First-principles data

r2SCAN+rVV10 gives an O atom (bonded to O, and to Ga and In of the surface) of intact adsorbed O2 on bare In0.5Ga0.5As (110) substrate (adsorbate coverage of 0.69 per nm²) (remark: the alloy is an ordered stand-in; a bond of the surface opens) a bond length d(O-O) of 1.50 Å, a bond length between adsorbate O and surface Ga of 1.91 Å, a bond length between adsorbate O and surface In of 2.39 Å and a vertical distance above the highest heavy atom of the adsorbate-free surface of -1.3 Å.

HSE06 at r2SCAN's lattice predicts that the Si–O complex (Si(In)–O(i)) in bixbyite diindium trioxide (space group #206) (charge state +2, C1 symmetry) has an O-O bond distance at the defect site of 1.311 Å and a mean Si–O distance (defect Si to 3 O neighbours) of 1.751 Å.